With PBE+D3, we obtain for CaZn₃O₄ (R3m) (uniaxially strained by -1.2% along [112̄0]) a theoretical E_g of 1.1 eV.
Calculations on an ultrathin sheet of HfZrS₂Se₂ (isotropic in-plane strain of +1%) with DFT (PBE) yield a theoretical E_g of 0.8 eV.
With WC, we obtain for an ultrathin sheet of ZrSnS₄ a theoretical E_g of 0.2 eV.
Calculations on CoPt₂Si₆ (P3̄m1) with rSCAN yield a theoretical E_g of 0.0 eV.
With HSE06@PBE, we obtain for Al3PAs2 (P3m1) (+0.5% biaxial strain in the (0001) plane) a theoretical E_g of 2.1 eV.
Calculations on WS₂ (P6₃/mmc) (at a pressure of 3 GPa) with rev-vdW-DF2 yield a theoretical E_g of 0.8 eV. As measured, WS2 (P63/mmc) at ambient pressure has a band gap of 1.35 eV (indirect).
Calculations on cubic HfO₂ with MS2 yield a theoretical E_g of 4.0 eV. In the lab, HfO2 (phase not stated) shows a band gap of 5.8 eV.
Calculations on CdSe (P3₁21) (keeping the HgSe lattice) with HSEsol yield a theoretical E_g of 0.8 eV. As measured, CdSe (phase not stated) has a band gap of 1.7 eV (n-type electrode).
Calculations on Pt₃PdGeSi₃ (Pm) (at a pressure of 5 GPa) with r2SCAN meta-GGA yield a theoretical E_g of 0.0 eV.
With HSE06@PBE, we obtain for a sheet of H4MgCdO4 (+4% biaxial strain in its plane) a theoretical E_g of 4.2 eV.
With PBE0@PBE, we obtain for Zr3SiO8 (P2/m) (at 10 GPa) a theoretical E_g of 5.5 eV.
Calculations on an ultrathin sheet of WSSe with DFT (PBE) yield a theoretical E_g of 1.7 eV.
Calculations on ScGaAl2O6 (R3) (+3% biaxial strain in the (0001) plane) with DFT-LDA yield a theoretical E_g of 3.4 eV.
With SCAN, we obtain for TaCr₃VN₅ (Cm) (uniaxially strained by +1.2% along [010]) a theoretical E_g of 0.0 eV.
With PBE+D3, we obtain for a sheet of As (-2% biaxial strain in its plane) a theoretical E_g of 0.4 eV.
With DFT (PBEsol), we obtain for clinoenstatite (MgSiO₃) (P2₁/c) (+3.6% strain along [100], no Poisson relaxation) a theoretical E_g of 4.4 eV. Experiment gives unstrained MgSiO3 (enstatite, Pbca) a band gap of 8.8 eV (300 K, normal-incidence specular reflectance).
With PBEsol0, we obtain for InAlP2 (P-4m2) (-1.5% biaxial strain in the (001) plane) a theoretical E_g of 2.8 eV. In the lab, Al0.5In0.5P (alloy, F-43m) shows a smallest direct gap of 2.61 eV (film, 6e+17 carriers per cm³, p-type cladding layer in laser structure, photoreflectance).
With DFT (PBEsol), we obtain for Zr₂InC MAX phase ((0001) plane strained biaxially by +2%) a theoretical E_g of 0.0 eV.
Calculations on LiO₈ (C2/m) ((001) plane strained biaxially by +1%) with PBE+D3(BJ) yield a theoretical E_g of 0.0 eV.
Calculations on SnCdO2 (Cmc21) with rev-vdW-DF2 yield a theoretical E_g of 0.3 eV.
With DFT-LDA, we obtain for ScInN₂ (R3̄m) a theoretical E_g of 1.8 eV.
Calculations on NaLiAl2O4 (C2/m) (+3.6% shear strain between [001] and [010]) with GW (G0W0@PBEsol) yield a theoretical E_g of 8.3 eV.
Calculations on ScGa3Al2N6 (P3m1) with r2SCAN meta-GGA yield a theoretical E_g of 3.1 eV.
Calculations on Pb2HfSnO6 (P4/mmm) (at 5 GPa) with DFT-LDA yield a theoretical E_g of 2.5 eV.